C-type yttrium(III) oxide, V_O-V_O complex, charge -1, spin 1/2, about C2 symmetry, nucleus: O with 4 Y at 2.22 to 2.32 Å, 4.58 Å from the atom with the most spin, mean of 2 alike
functional: PBEsol on HSE06 geometries
isotropic ¹⁷O hyperfine constant A_iso: -2.94 MHz
¹⁷O anisotropic hfi parameter (A∥ − a)/2: -0.63 MHz
electric quadrupole interaction constant eQV_zz/h of O-17: -0.65 MHz
Voronoi atomic spin population ρ: 0.017 electrons

α-quartz silicon dioxide, N_O-Ge_Si complex, charge +1, spin 1, about C1 symmetry, nucleus: O with 1 Si at 1.63 Å and 1 Ge at 1.70 Å, 2.89 Å from the atom with the most spin
functional: PBEsol on HSE06 geometries
isotropic ¹⁷O hyperfine constant A_iso: 0.82 MHz
¹⁷O anisotropic hfi parameter (A∥ − a)/2: -2.58 MHz
electric quadrupole interaction constant eQV_zz/h of O-17: -6.83 MHz
Voronoi atomic spin population ρ: 0.035 electrons

baddeleyite-type hafnium dioxide, H_i-Al_Hf complex, charge -1, spin 1/2, about C1 symmetry, nucleus: O with 4 Hf at 2.13 to 2.24 Å, 3.87 Å from the atom with the most spin
functional: r2SCAN on HSE06 geometries
remark: this charge is never the stable one; in a test radical the isotropic part was over 25% off the all-electron value
isotropic ¹⁷O hyperfine constant A_iso: -4.93 MHz
¹⁷O anisotropic hfi parameter (A∥ − a)/2: -3.62 MHz

B4 zinc(II) oxide, V_O-N_O complex, charge 0, spin 1/2, about Cs symmetry, nucleus: O with 4 Zn at 1.95 to 1.99 Å, 1.95 Å from the atom with the most spin, mean of 2 alike
functional: DD-PBE0 on HSE06 geometries
remark: this charge is never the stable one
isotropic ¹⁷O hyperfine constant A_iso: -24.3 MHz
¹⁷O anisotropic hfi parameter (A∥ − a)/2: -4.33 MHz
electric quadrupole interaction constant eQV_zz/h of O-17: -0.75 MHz
Voronoi atomic spin population ρ: 0.028 electrons

monoclinic zirconium oxide (P21/c), Ge_Zr, charge -1, spin 1/2, about C1 symmetry, nucleus: O with 1 Ge at 1.87 Å and 2 Zr at 2.11 to 2.12 Å, 1.87 Å from the atom with the most spin
functional: PBEsol on HSE06 geometries
remark: this charge is never the stable one
isotropic ¹⁷O hyperfine constant A_iso: -18.2 MHz
¹⁷O anisotropic hfi parameter (A∥ − a)/2: -9.57 MHz
electric quadrupole interaction constant eQV_zz/h of O-17: -3.00 MHz
Voronoi atomic spin population ρ: 0.060 electrons

sapphire (aluminium oxide), H_i-Si_Al complex, charge -1, spin 1/2, about C3 symmetry, nucleus: O with 1 Si at 1.80 Å and 3 Al at 1.87 to 1.96 Å, 1.8 Å from the atom with the most spin, mean of 3 alike
functional: PBEsol on HSE06 geometries
isotropic ¹⁷O hyperfine constant A_iso: -99.5 MHz
¹⁷O anisotropic hfi parameter (A∥ − a)/2: -9.86 MHz
electric quadrupole interaction constant eQV_zz/h of O-17: 2.48 MHz
Voronoi atomic spin population ρ: 0.068 electrons

α-quartz germanium oxide (P3121), V_Ge, charge -3, spin 1/2, about C1 symmetry, nucleus: O with 1 Ge at 1.77 Å, with the most spin
functional: r2SCAN on HSE06 geometries
remark: this charge is never the stable one; in a test radical the isotropic part was over 25% off the all-electron value
isotropic ¹⁷O hyperfine constant A_iso: -90.9 MHz
¹⁷O anisotropic hfi parameter (A∥ − a)/2: -136 MHz

zircon-type hafnium orthosilicate, Si_Hf, charge +1, spin 1/2, about C1 symmetry, nucleus: O with 1 Si at 1.63 Å and 2 Hf at 2.13 to 2.24 Å, 2.65 Å from the atom with the most spin
functional: DD-PBE0 on HSE06 geometries
remark: a lower, rearranged state exists
isotropic ¹⁷O hyperfine constant A_iso: -5.03 MHz
¹⁷O anisotropic hfi parameter (A∥ − a)/2: -6.61 MHz
electric quadrupole interaction constant eQV_zz/h of O-17: -2.61 MHz
Voronoi atomic spin population ρ: 0.035 electrons

IGZO (InGaZnO4) (P2/m), Mn_Ga, Ga and Zn ordered in rows, charge +1, spin 3/2, about Cs symmetry, nucleus: O with 1 Mn at 1.78 Å and 2 Zn at 2.04 Å, 1.78 Å from the atom with the most spin
functional: PBEsol on HSE06 geometries
isotropic ¹⁷O hyperfine constant A_iso: -2.31 MHz
¹⁷O anisotropic hfi parameter (A∥ − a)/2: 6.43 MHz
electric quadrupole interaction constant eQV_zz/h of O-17: -5.74 MHz
Voronoi atomic spin population ρ: 0.073 electrons

c-indium sesquioxide, Co_In, charge +1, spin 1/2, on the In site with 6 O at a mean 2.18 Å, about S6 symmetry, nucleus: O with 4 In at 2.12 to 2.24 Å, 4.06 Å from the atom with the most spin, mean of 6 alike
functional: r2SCAN on HSE06 geometries
remark: in a test radical the isotropic part was over 25% off the all-electron value
isotropic ¹⁷O hyperfine constant A_iso: -1.10 MHz
¹⁷O anisotropic hfi parameter (A∥ − a)/2: -0.90 MHz

sinoite (disilicon dinitride oxide), V_O-V_O complex, charge -1, spin 1/2, about Cs symmetry, nucleus: O with 2 Si at 1.63 Å, 3.62 Å from the atom with the most spin
functional: r2SCAN on HSE06 geometries
remark: in a test radical the isotropic part was over 25% off the all-electron value
isotropic ¹⁷O hyperfine constant A_iso: -2.34 MHz
¹⁷O anisotropic hfi parameter (A∥ − a)/2: -0.54 MHz

β-Ga2O3 (C2/m), Cu on Ga's site, charge -1, spin 1/2, on the Ga site with 6 O at a mean 2.00 Å, about C1 symmetry, nucleus: O with 2 Ga at 1.80 to 1.89 Å and 1 Cu at 2.05 Å, 2.05 Å from the atom with the most spin
functional: r2SCAN on HSE06 geometries
remark: in a test radical the isotropic part was over 25% off the all-electron value
isotropic ¹⁷O hyperfine constant A_iso: -18.9 MHz
¹⁷O anisotropic hfi parameter (A∥ − a)/2: -7.37 MHz

zircon (ZrSiO4), V_Si, charge -3, spin 1/2, about Cs symmetry, nucleus: O with 2 Zr at 1.91 to 1.98 Å, 2.62 Å from the atom with the most spin
functional: PBEsol on HSE06 geometries
remark: this charge is never the stable one
isotropic ¹⁷O hyperfine constant A_iso: -6.27 MHz
¹⁷O anisotropic hfi parameter (A∥ − a)/2: -5.00 MHz
electric quadrupole interaction constant eQV_zz/h of O-17: 1.85 MHz
Voronoi atomic spin population ρ: 0.029 electrons